Calculated properties

We ran HSE06 on Li3GaGeSe5 (Cc, no. 9) and found that its calculated direct gap Eg^dir is 2.68 eV and its calculated band gap including spin-orbit coupling is 2.59 eV.

We ran HSE06 on Mg3In2SnTe8 (P-4, no. 81) and found that its calculated direct gap Eg^dir is 1.18 eV.

When triclinic CuWO4 (P-1) is calculated with HSE06, the calculated direct gap Eg^dir is 3.67 eV, the density ρ is 7.56 g/cm3 and the E_hull (compound itself excluded from the hull) is -10 meV/atom. In the lab, it shows a density of 7.5 g/cm³ (298 K).

When SrMgSbI (P3m1) is calculated with HSE06, the calculated direct gap Eg^dir is 2.52 eV.

We ran HSE06 on Mg4NiTe4 (R3m, no. 160) and found that its calculated direct gap Eg^dir is 1.42 eV.

We ran HSE06 on warwickite MgScO(BO3) and found that its calculated direct gap Eg^dir is 5.79 eV.

We ran HSE06 on K9HC13O(OH)8 (P-1, no. 2) and found that its calculated direct gap Eg^dir is 0.63 eV.

When Cs2Mg3O4 (Ibam) is calculated with HSE06, the calculated direct gap Eg^dir is 4.80 eV, the calculated band gap including spin-orbit coupling is 4.80 eV, the density ρ is 4.21 g/cm3 and the E_hull (compound itself excluded from the hull) is 99 meV/atom.

When wolframite-type GaNbO4 is calculated with HSE06, the calculated direct gap Eg^dir is 4.89 eV, the calculated band gap including spin-orbit coupling is 4.75 eV, the density ρ is 5.94 g/cm3 and the E_hull (compound itself excluded from the hull) is 23 meV/atom.

We ran HSE06 on CsSn2Nb3O10 (Pmc2_1, no. 26) and found that its calculated direct gap Eg^dir is 3.03 eV and its calculated band gap including spin-orbit coupling is 2.16 eV.

We ran r2SCANh on BaThAlP3 (Pnma) and found that its calculated direct gap Eg^dir is 0.97 eV, its density ρ is 5.47 g/cm3 and its E_hull (compound itself excluded from the hull) is 19 meV/atom.

When BaPrAlO4 (P2_12_12_1, no. 19) is calculated with HSE06 (remark: 4f levels left out), the calculated direct gap Eg^dir is 5.91 eV.